Computed values

With rSCAN, we obtain for In incorporated on the Mo sublattice (InMo) in a sheet of MoS₄W (with 25% indium and +1% equibiaxial strain in the sheet plane) (remark: doubtful) a net spin moment of the cell of 1 μB.

Calculations on monoclinic Cl₂Li₅P (P2/m) with MACE-MPA-0 (machine-learned potential) yield an elastic Debye temperature of 318.0 K.

Calculations on a freestanding sheet of HfSe₄Sn with LAK yield an ionization potential of 6.21 eV.

With PBE, we obtain for the (110) surface of BaSi2 (I41/amd) (8.3 Å film) a mean distance to the nearest neighbour of 2.684 Å, a distance between the film's outermost nuclei of 6.833 Å and a shortest distance between two atoms of 2.324 Å.

Calculations on trigonal Co₃Ni₄Sn₄ (P3m1) with PBEsol yield a density of states within about 0.4 eV of the Fermi level of 0.966 states/eV per atom, a spin polarisation near the Fermi level of -2.46 % and a largest spin moment on one atom of 0.406 μB.

Calculations on the rhombohedral Al₂CTe(112̄0) surface (R3m) (film 3.6 angstroms in thickness) with PBEsol yield an ionization potential of 5.05 eV.

Calculations on neutral Ti on the Pt site (TiPt) in half-Heusler PtSnTi (24 atoms/cell) with r2SCAN yield a mean outward shift of the defect site's first shell of neighbours of 0.031 Å and a largest shift of a host atom of 0.061 Å.

Calculations on triclinic N₄NbO₄Ta₃ (P1) with r2SCAN (remark: doubtful) yield a hole mass (harmonic mean over directions) of 1.237 m_e.